DFT results

In$_{3}$GaTe$_{2}$Se$_{2}$ (F222) by optB88-vdW (remark: doubtful: it includes the strain energy of another functional's geometry) => ΔH$_{f}$ -0.36 eV per atom
ZnNSe$_{3}$ (C2/m) by PBE+D3(BJ) => ΔH$_{f}$ 0.26 eV per atom
Rb$_{2}$LiOs$_{2}$O$_{6}$ (R-3) by PBEsol (remark: doubtful: it includes the strain energy of another functional's geometry) => ΔH$_{f}$ -1.29 eV per atom
YScTa2O8 (I-4) by MACE-MPA-0 (machine-learned potential) => ΔH$_{f}$ -3.33 eV per atom
CoGa$_{4}$ (Im-3m) by r²SCAN (remark: doubtful: it includes the strain energy of another functional's geometry) => ΔH$_{f}$ -0.07 eV per atom
ScInN2 (P4/mmm) by PET-OMat-S (machine-learned potential) => ΔH$_{f}$ -0.79 eV per atom
Sc$_{2}$Fe$_{17}$C$_{3}$ (R-3m) by PBE (remark: doubtful: it includes the strain energy of another functional's geometry) => ΔH$_{f}$ -0.04 eV per atom
Ge$_{2}$SSe (R-3m) by PET-OMat-S (machine-learned potential) => ΔH$_{f}$ -0.20 eV per atom
FeGa$_{2}$Te$_{4}$ (P-42m) by PBE (remark: not the ground state; doubtful: it includes the strain energy of another functional's geometry) => ΔH$_{f}$ -0.16 eV per atom
SnPbS$_{2}$ (Pmn2$_{1}$) by rev-vdW-DF2 => ΔH$_{f}$ -0.61 eV per atom
calcium magnesium oxide (CaMgO$_{2}$) (Imma) by SevenNet-0 (machine-learned potential) => ΔH$_{f}$ -2.74 eV per atom
PtCuAl (Imm2) by WC (remark: doubtful: it includes the strain energy of another functional's geometry) => ΔH$_{f}$ -0.61 eV per atom